{"compound": "4H-silicon carbide", "system": "Li_C, 4H polytype, C k site, charge state +1, off-site Li resembling an interstitial-vacancy pair, free-carrier scattering neglected, directionally averaged", "method": "r2SCAN + T-matrix and Boltzmann transport", "remark": "this method missed its lab check on dopants that give free carriers; the defect's scattering is probably a little low", "n_defect for a 10% reduction in κ_L at 300 K [cm^-3]": 2e+18, "n_defect for a 50% reduction in κ_L at 300 K [cm^-3]": 3.3e+19}
{"compound": "α-cristobalite SiO2(101) surface with 4.9 single silanols/nm²", "system": "etch step (*NH)Si(CH3)3 + HCl(g) → *NH2 + SiCl(CH3)3(g) (HCl breaking the last Si-N back bond), in-plane cell area of 1.63 nm²", "method": "r2SCAN+rVV10", "remark": "the saddle covers only a later part of the step", "ZPE(TS) − ZPE(adsorbed reactant) [eV]": 0.01, "zero-point energy correction to the TS energy with respect to the isolated reactants [eV]": 0.19}
{"compound": "HfO2 (amorphous, F coverage 6.7 nm⁻²)", "system": "band of the Hf-F stretch of F bonded to two Hf (3 modes per cell), simulation cell of 1.2 nm²", "method": "DFT-PBEsol", "remark": "not checked against measurements; one small patch, and a learned potential made the glass; less sure, as it couples to atoms that were held", "out-of-plane IR intensity per cell [km/mol]": 55}
{"compound": "zircon-type hafnium silicate", "system": "Fe_Hf, μ_tot(q = +1) = 7 μB, μ_tot(q = 0) = 6 μB, q = +1 in a metastable atomic configuration", "method": "hybrid DFT (HSE06)", "remark": "the spin is unsure; such energies were too low in their lab check", "vertical emission energy for radiative electron capture at charge state +1 [eV]": 5.80, "vertical absorption energy for exciting a valence band electron to the defect at charge +1 [eV]": 1.44}